DFT results

Formula	Functional	Remark	Shortest distance to an W atom at the bottom of the step [angstrom]	Adatom Bader charge at the step's foot [e]	Hirshfeld spin moment, absolute value, at the step's foot [Bohr magnetons]
single Ir adatom at a densely packed step edge of W(110)	r2SCAN+rVV10	the slab's magnetism may be an artefact	2.44	-1.00	0.01